Computed values

orthorhombic K3FrBr4 (space group Cmmm, orthorhombic) / HSE06 (remark: without LO-TO splitting) / ω_max(Γ) 123 cm^-1
monoclinic PbSiGe2 (space group C2/m, monoclinic), uniaxially strained by +1% along [010] / PBEsol / calculated band-gap energy 0.00 eV
tetragonal ZnMgLa2N (space group P4/mmm, tetragonal) / PET-OMat-S (machine-learned potential) / volume 22.8 Å^3/atom
rhombohedral HgMgNa2F6 (space group R3, rhombohedral), uniaxially strained by -1% along [1-100] / PBEsol / lowest q = 0 optical phonon frequency ν_opt (minus sign if imaginary) 103.6 cm^-1 / mean clamped-ion dielectric constant 2.355 / long-wavelength refractive index n∞ averaged over polarisation directions 1.535